{"formula": "gaseous Mo(PhEt)2", "case": "name: bis(ethylbenzene)molybdenum", "xc": "G0W0@ωB97X-D3(BJ)//ωB97X-D3(BJ)", "remark": "not checked against measurements", "binding energy of occupied level 13 (counted from the highest, with levels of like energy grouped) [eV]": 13.6, "binding energy of occupied level 14 (counted from the highest, with levels of like energy grouped) [eV]": 14.2, "binding energy of occupied level 15 (counted from the highest, with levels of like energy grouped) [eV]": 14.6, "binding energy of occupied level 16 (counted from the highest, with levels of like energy grouped) [eV]": 15.5, "binding energy of occupied level 17 (counted from the highest, with levels of like energy grouped) [eV]": 16.9, "binding energy of occupied level 18 (counted from the highest, with levels of like energy grouped) [eV]": 18.7}
{"formula": "gaseous RhCp(CO)(CNMe)", "case": "name: carbonyl(cyclopentadienyl)(methyl isocyanide)rhodium", "xc": "G0W0@ωB97X-D3(BJ)//ωB97X-D3(BJ)", "remark": "not checked against measurements", "binding energy of occupied level 13 (counted from the highest, with levels of like energy grouped) [eV]": 15.0, "binding energy of occupied level 14 (counted from the highest, with levels of like energy grouped) [eV]": 16.4, "binding energy of occupied level 15 (counted from the highest, with levels of like energy grouped) [eV]": 17.3, "binding energy of occupied level 16 (counted from the highest, with levels of like energy grouped) [eV]": 17.8, "binding energy of occupied level 17 (counted from the highest, with levels of like energy grouped) [eV]": 18.0, "binding energy of occupied level 18 (counted from the highest, with levels of like energy grouped) [eV]": 18.6}
{"formula": "gaseous TaClBr3", "case": "name: tribromochlorotantalum", "xc": "G0W0@ωB97X-D3(BJ)//ωB97X-D3(BJ)", "remark": "not checked against measurements", "binding energy of occupied level 13 (counted from the highest, with levels of like energy grouped) [eV]": 24.1, "binding energy of occupied level 14 (counted from the highest, with levels of like energy grouped) [eV]": 25.1}
{"formula": "gaseous Mo(EtCp)(CO)(NO)", "case": "name: carbonyl(ethylcyclopentadienyl)(nitrosyl)molybdenum", "xc": "G0W0@ωB97X-D3(BJ)//ωB97X-D3(BJ)", "remark": "not checked against measurements", "binding energy of occupied level 13 (counted from the highest, with levels of like energy grouped) [eV]": 15.8, "binding energy of occupied level 14 (counted from the highest, with levels of like energy grouped) [eV]": 17.2, "binding energy of occupied level 15 (counted from the highest, with levels of like energy grouped) [eV]": 18.0, "binding energy of occupied level 16 (counted from the highest, with levels of like energy grouped) [eV]": 18.1, "binding energy of occupied level 17 (counted from the highest, with levels of like energy grouped) [eV]": 18.5, "binding energy of occupied level 18 (counted from the highest, with levels of like energy grouped) [eV]": 20.6}
{"formula": "gaseous CoCp(CO)(NCMe)", "case": "name: (acetonitrile)(carbonyl)(cyclopentadienyl)cobalt", "xc": "G0W0@ωB97X-D3(BJ)//ωB97X-D3(BJ)", "remark": "not checked against measurements; a ground state's spin is unsure", "binding energy of occupied level 13 (counted from the highest, with levels of like energy grouped) [eV]": 15.8, "binding energy of occupied level 14 (counted from the highest, with levels of like energy grouped) [eV]": 16.5, "binding energy of occupied level 15 (counted from the highest, with levels of like energy grouped) [eV]": 17.1, "binding energy of occupied level 16 (counted from the highest, with levels of like energy grouped) [eV]": 17.5, "binding energy of occupied level 17 (counted from the highest, with levels of like energy grouped) [eV]": 17.5, "binding energy of occupied level 18 (counted from the highest, with levels of like energy grouped) [eV]": 17.9}
{"formula": "gaseous Sc(MeCp)3", "case": "name: tris(methylcyclopentadienyl)scandium", "xc": "G0W0@ωB97X-D3(BJ)//ωB97X-D3(BJ)", "remark": "not checked against measurements", "binding energy of occupied level 13 (counted from the highest, with levels of like energy grouped) [eV]": 16.4, "binding energy of occupied level 14 (counted from the highest, with levels of like energy grouped) [eV]": 17.1, "binding energy of occupied level 15 (counted from the highest, with levels of like energy grouped) [eV]": 17.8, "binding energy of occupied level 16 (counted from the highest, with levels of like energy grouped) [eV]": 17.9, "binding energy of occupied level 17 (counted from the highest, with levels of like energy grouped) [eV]": 21.0, "binding energy of occupied level 18 (counted from the highest, with levels of like energy grouped) [eV]": 21.6}
{"formula": "gaseous IrCp(CO)(NCMe)", "case": "name: (acetonitrile)(carbonyl)(cyclopentadienyl)iridium", "xc": "G0W0@ωB97X-D3(BJ)//ωB97X-D3(BJ)", "remark": "not checked against measurements", "binding energy of occupied level 13 (counted from the highest, with levels of like energy grouped) [eV]": 15.1, "binding energy of occupied level 14 (counted from the highest, with levels of like energy grouped) [eV]": 15.4, "binding energy of occupied level 15 (counted from the highest, with levels of like energy grouped) [eV]": 15.9, "binding energy of occupied level 16 (counted from the highest, with levels of like energy grouped) [eV]": 16.7, "binding energy of occupied level 17 (counted from the highest, with levels of like energy grouped) [eV]": 18.1, "binding energy of occupied level 18 (counted from the highest, with levels of like energy grouped) [eV]": 18.4}
{"formula": "gaseous HfCpMe2", "case": "name: (cyclopentadienyl)dimethylhafnium", "xc": "G0W0@ωB97X-D3(BJ)//ωB97X-D3(BJ)", "remark": "not checked against measurements", "binding energy of occupied level 13 (counted from the highest, with levels of like energy grouped) [eV]": 22.8, "binding energy of occupied level 14 (counted from the highest, with levels of like energy grouped) [eV]": 27.2, "binding energy of occupied level 15 (counted from the highest, with levels of like energy grouped) [eV]": 39.3}
{"formula": "gaseous SiF3(OEt)", "case": "name: ethoxytrifluorosilane", "xc": "G0W0@ωB97X-D3(BJ)//ωB97X-D3(BJ)", "remark": "not checked against measurements", "binding energy of occupied level 13 (counted from the highest, with levels of like energy grouped) [eV]": 20.2, "binding energy of occupied level 14 (counted from the highest, with levels of like energy grouped) [eV]": 21.5, "binding energy of occupied level 15 (counted from the highest, with levels of like energy grouped) [eV]": 25.1, "binding energy of occupied level 16 (counted from the highest, with levels of like energy grouped) [eV]": 32.3, "binding energy of occupied level 17 (counted from the highest, with levels of like energy grouped) [eV]": 37.9, "binding energy of occupied level 18 (counted from the highest, with levels of like energy grouped) [eV]": 38.7}
{"formula": "gaseous GeCl3(NHtBu)", "case": "name: (tert-butylamino)trichlorogermane", "xc": "G0W0@ωB97X-D3(BJ)//ωB97X-D3(BJ)", "binding energy of occupied level 13 (counted from the highest, with levels of like energy grouped) [eV]": 16.6, "binding energy of occupied level 14 (counted from the highest, with levels of like energy grouped) [eV]": 18.1, "binding energy of occupied level 15 (counted from the highest, with levels of like energy grouped) [eV]": 19.2}
{"formula": "gaseous GeH3(hmds)", "case": "name: (bis(trimethylsilyl)amino)germane", "xc": "G0W0@ωB97X-D3(BJ)//ωB97X-D3(BJ)", "binding energy of occupied level 13 (counted from the highest, with levels of like energy grouped) [eV]": 15.0, "binding energy of occupied level 14 (counted from the highest, with levels of like energy grouped) [eV]": 16.4, "binding energy of occupied level 15 (counted from the highest, with levels of like energy grouped) [eV]": 18.3}
{"formula": "gaseous Sn(NEtMe)3", "case": "name: tris(ethylmethylamido)tin", "xc": "G0W0@ωB97X-D3(BJ)//ωB97X-D3(BJ)", "remark": "not checked against measurements", "binding energy of occupied level 13 (counted from the highest, with levels of like energy grouped) [eV]": 13.4, "binding energy of occupied level 14 (counted from the highest, with levels of like energy grouped) [eV]": 13.7, "binding energy of occupied level 15 (counted from the highest, with levels of like energy grouped) [eV]": 14.1, "binding energy of occupied level 16 (counted from the highest, with levels of like energy grouped) [eV]": 14.5, "binding energy of occupied level 17 (counted from the highest, with levels of like energy grouped) [eV]": 15.0, "binding energy of occupied level 18 (counted from the highest, with levels of like energy grouped) [eV]": 15.4}
{"formula": "gaseous MnBr(CO)4", "case": "name: bromotetracarbonylmanganese", "xc": "G0W0@ωB97X-D3(BJ)//ωB97X-D3(BJ)", "remark": "not checked against measurements", "binding energy of occupied level 13 (counted from the highest, with levels of like energy grouped) [eV]": 19.5, "binding energy of occupied level 14 (counted from the highest, with levels of like energy grouped) [eV]": 20.1, "binding energy of occupied level 15 (counted from the highest, with levels of like energy grouped) [eV]": 23.0, "binding energy of occupied level 16 (counted from the highest, with levels of like energy grouped) [eV]": 35.6}
{"formula": "gaseous LaEt2(OH)", "case": "name: diethyl(hydroxo)lanthanum", "xc": "G0W0@ωB97X-D3(BJ)//ωB97X-D3(BJ)", "remark": "not checked against measurements", "binding energy of occupied level 13 (counted from the highest, with levels of like energy grouped) [eV]": 25.1, "binding energy of occupied level 14 (counted from the highest, with levels of like energy grouped) [eV]": 29.1}